DFT results

diamond cubic Si, In–Sn defect pair (In_Si–Sn_Si), charge 0, spin 1/2, about C3v symmetry, nucleus: In with 3 Si at 2.51 Å and 1 Sn at 2.80 Å, part of the defect, 2.8 Å from the atom with the most spin by HSE06 (remark: the isotropic part lacks core polarization) => ¹¹⁵In hyperfine A-tensor eigenvalue with the smallest absolute value 98.7 MHz, principal ¹¹⁵In hyperfine coupling constant of intermediate magnitude -148 MHz, largest-magnitude principal component of the indium-115 hyperfine interaction -148 MHz
an isolated pair of neutral Na and Rb atoms, lowest electronic state found by scalar-relativistic r²SCAN => energy of the next electron configuration found above the lowest at 1.1 Å separation 0.92 eV, energy of the next electron configuration found above the lowest at 2 Å separation 0.99 eV, energy of the next electron configuration found above the lowest at 2.2 Å separation 0.96 eV, energy of the next electron configuration found above the lowest at 2.4 Å separation 0.93 eV, energy of the next electron configuration found above the lowest at 2.6 Å separation 0.90 eV, energy of the next electron configuration found above the lowest at 2.8 Å separation 0.87 eV
amorphous InGaZnO4 of low density (4.75 g/cm³), Zn atom (bonded to 3 O; to 4 O without the defect; 2.56 Å from the defect) at an O vacancy holding one H (charge +1; as H on metal; the missing O was bonded to 1 Ga and 3 Zn; nearest metals Ga at 1.7 Å, Zn at 2.0 Å, Zn at 2.3 Å, Zn at 2.6 Å and Ga at 3.8 Å) by r2SCAN (remark: not checked against measurements; a learned potential made the glass; without the cell's charged background, about 0.2 eV higher per unit of positive charge; with the core hole its sign may differ) => ΔE_B(Zn 1s, initial state) with respect to the pristine-film Zn average 0.74 eV, defect-induced initial-state shift in the Zn 1s binding energy of the same atom 0.92 eV
surface reaction RuH(PF2)(PF3)2_ads → RuH(PF2)(PF3)_ads + PF3_ads over Ru(0001) by RPBE//rev-vdW-DF2 (remark: an earlier saddle may be higher) => activation energy from the adsorbed reactant 1.00 eV
amorphous Ga-Zn mixed oxide with a molar Ga-to-Zn ratio of 2:1, H atom (neighbours Zn at 1.71 Å (which has 3 O), Ga at 1.84 Å (3 O); nearest O at 2.47 and 2.51 Å) at an O vacancy holding one H (charge 0; as H on metal; the missing O was bonded to 2 Ga and 2 Zn; nearest metals Ga at 1.9 Å, Zn at 2.1 Å, Ga at 2.1 Å, Zn at 3.2 Å and Ga at 3.2 Å) by HSE06 on r²SCAN geometries (remark: a learned potential made the glass; this form is never the stable one in HSE06) => s-orbital spin population in the atom's PAW sphere 0.021 electrons
α-cristobalite SiO2(101) with 4.9 single silanols per nm², band of the symmetric C-H stretch of CH2 bonded to C and Si (one mode per cell) at the reacting site after the step O-H* + Si(nPr)Cl3 → O-Si(nPr)Cl2* + HCl, 1.6 nm² cell by PBEsol (remark: such values missed their lab check in r2SCAN+rVV10; the product may have lower forms) => harmonic wavenumber 2937 cm^-1
CH3CH2I adsorbed on the Rh(111) surface by RPBE//rev-vdW-DF2 (remark: the same calculation in rev-vdW-DF2 missed its lab check) => adsorption energy, with more negative values meaning stronger binding -0.32 eV, formation energy referenced to gas-phase CH4, HI and H2 1.15 eV
ZrCl4/fluorinated m-HfO2(-111) (18.3 F nm⁻²), coverage 0.76 per nm², intact by RPA@PBEsol//r²SCAN+rVV10 (remark: not checked against measurements; partly dissociated, with a bond stretched by over 18%; the surface is metastable, as it has a lower form) => E_ad (negative values indicate attraction to the surface) -0.78 eV
amorphous InGaZnO_x (In/Ga/Zn molar ratio 3/2/1), O atom (bonded to 1 In, 1 Ga and 2 Zn at 1.79 to 2.26 Å), defect-free, quenched sample 1 by r²SCAN with semicore states (remark: such values missed their lab check; a learned potential made the glass; the sign means little, as η is near 1) => ¹⁷O quadrupole coupling constant (C_Q) -2.50 MHz
the gas-phase ion-pair formation e⁻ + RhCp → Rh⁺ + Cp⁻ + e⁻ by B2GP-PLYP-D3(BJ)//ωB97X-D3(BJ) (remark: not checked against measurements; an atom's spin-orbit lowering may be too small) => thermochemical reaction threshold ΔE(0 K) 8.80 eV
β-Si3N4(10-10) with 4.5 × 10¹⁴ Cl atoms/cm² adsorbed on the previously clean surface, 1.32 nm² cell by r²SCAN+rVV10 (remark: a rebuilt layer, which a real surface needn't reach; from a provisional projection) => bond-averaged Cl-Si ICOHP for added Cl atoms with Si coordination number 1 -7.89 eV, ⟨ICOBI⟩(Cl–Si), added Cl, CN_Si = 1 0.90
OH-terminated amorphous TiO2 (4.1 OH nm⁻²), reaction O-H* + Hf(NMe2)4 → O-Hf(NMe2)3* + HNMe2 (Hf(NMe2)4 = tetrakis(dimethylamido)hafnium), 1.46 nm² cell by HSE06-D3(BJ)//r²SCAN+rVV10 (remark: not checked against measurements; one patch of a glass that a learned potential made) => energy of the adsorbed products relative to the separated reactants -3.50 eV, ΔE_rxn (separated reactants → separated products) -2.11 eV, reaction energy for desorption of the gaseous product 1.38 eV